Calculated properties

ZnSb2 (Pa-3), (001) surface, 16.4 Å film
functional: LDA
mean nearest-neighbor separation: 2.662 angstrom
distance between the top and bottom atomic planes of the slab: 15.04 angstrom
minimum distance between any two atoms: 2.622 angstrom

PdNiSi2 (Pmn21), (010) surface, 16.1 Å film
functional: PBEsol
mean nearest-neighbor separation: 2.332 angstrom
distance between the top and bottom atomic planes of the slab: 14.95 angstrom
minimum distance between any two atoms: 2.256 angstrom

Ga2Al2GeO8 (No. 12), (001) surface plane, 7.6 Å thin film
functional: r2SCAN
mean nearest-neighbor separation: 1.811 angstrom
distance between the top and bottom atomic planes of the slab: 6.857 angstrom
minimum distance between any two atoms: 1.735 angstrom

ScInN2, slab cut parallel to the (010) plane, slab thickness ca. 8 Å, Miller indices {110} in the underlying cubic lattice, Al substitution at the outermost Sc positions
functional: PBEsol
mean nearest-neighbor separation: 2.107 angstrom
thickness t measured between outermost atomic centres: 6.567 angstrom
minimum distance d_min from a substitution site to any atom in the rest of the slab: 1.954 angstrom

TiNbCN (No. 156), (11-20) surface plane, 7.4 Å thin film
functional: PBEsol
mean nearest-neighbor separation: 2.057 angstrom
distance between the top and bottom atomic planes of the slab: 5.795 angstrom
minimum distance between any two atoms: 1.932 angstrom

NiAs-type nickel bismuthide, (10-10) surface plane, 3.6 Å thin film
functional: PBEsol
mean nearest-neighbor separation: 2.608 angstrom
distance between the top and bottom atomic planes of the slab: 2.069 angstrom
minimum distance between any two atoms: 2.581 angstrom

In2PAs (No. 160), (11-20) surface plane, 6.4 Å thin film
functional: PBE
mean nearest-neighbor separation: 2.590 angstrom
distance between the top and bottom atomic planes of the slab: 4.899 angstrom
minimum distance between any two atoms: 2.543 angstrom

L12 TaCo3 (Pm-3m), (111) surface, 4.1 Å film
functional: PBEsol
mean nearest-neighbor separation: 2.430 angstrom
distance between the top and bottom atomic planes of the slab: 1.961 angstrom
minimum distance between any two atoms: 2.430 angstrom

niobium hemicarbide (No. 164), (10-10) surface plane, 10.8 Å thin film
functional: PBE
mean nearest-neighbor separation: 2.158 angstrom
distance between the top and bottom atomic planes of the slab: 9.454 angstrom
minimum distance between any two atoms: 2.099 angstrom

ReCoSi2 (No. 4), (001) surface plane, 4.7 Å thin film
functional: PBEsol
mean nearest-neighbor separation: 2.354 angstrom
distance between the top and bottom atomic planes of the slab: 3.128 angstrom
minimum distance between any two atoms: 2.285 angstrom

3R-niobium(IV) sulfide (No. 160), nanosheet, 4 layers thick
functional: r2SCAN+D3(BJ)
mean nearest-neighbor separation: 2.471 angstrom
thickness t measured between outermost atomic centres: 21.29 angstrom
average interlayer distance d: 6.062 angstrom

PtCoO2 (No. 166), (11-20) surface plane, 8.4 Å thin film
functional: PBEsol
mean nearest-neighbor separation: 1.889 angstrom
distance between the top and bottom atomic planes of the slab: 6.999 angstrom
minimum distance between any two atoms: 1.837 angstrom

WMoSi4 (No. 59), (010) surface plane, 11.8 Å thin film
functional: PBE
mean nearest-neighbor separation: 2.564 angstrom
distance between the top and bottom atomic planes of the slab: 10.29 angstrom
minimum distance between any two atoms: 2.524 angstrom

hafnium zirconate (No. 7), (010) surface plane, 15.7 Å thin film
functional: r2SCAN
mean nearest-neighbor separation: 2.020 angstrom
distance between the top and bottom atomic planes of the slab: 15.29 angstrom
minimum distance between any two atoms: 1.984 angstrom

SnPb2SiCGe3 (No. 38), (010) surface plane, 8.3 Å thin film
functional: PBEsol
mean nearest-neighbor separation: 2.375 angstrom
distance between the top and bottom atomic planes of the slab: 9.033 angstrom
minimum distance between any two atoms: 2.222 angstrom

Ga5As4Sb (No. 8), (010) surface plane, 6.2 Å thin film
functional: PBE
mean nearest-neighbor separation: 2.507 angstrom
distance between the top and bottom atomic planes of the slab: 4.902 angstrom
minimum distance between any two atoms: 2.467 angstrom